Calculated properties

Q: What does N12 give for tetragonal AlGa2As3 in I-4m2?
A: The average volume per atom is 22.4 Å^3/atom.